First-principles data

Crystal & Space group & System & Functional & Average volume per atom [A^3/atom] \\
\hline
trigonal B$_3$P$_2$Sb & P3m1 & under biaxial strain of +1.5% in the (0001) plane & revTPSS & 14 \\
monoclinic MoSe$_3$ (molybdenum triselenide) & P2$_1$/c & - & HISS & 22 \\
Hg3Zn5S8 & P3m1 & - & DFT-PBEsol & 21 \\
chalcopyrite zinc silicon diphosphide & I$\bar{4}$2d & - & r2SCAN+D3(BJ)-ATM & 19 \\
WTiGe2 & P-6m2 & - & optB88-vdW & 16 \\
AlLa3Y2 & P4/mmm & - & mBEEF & 33 \\
orthorhombic Al$_3$Ir$_2$Rh & Cmmm & under biaxial strain of -1% in the (001) plane & MACE-MPA-0 (machine-learned potential) & 13 \\
trigonal Ca$_2$In$_2$S$_5$ & P$\bar{3}$m1 & - & HSE06+D3 & 25 \\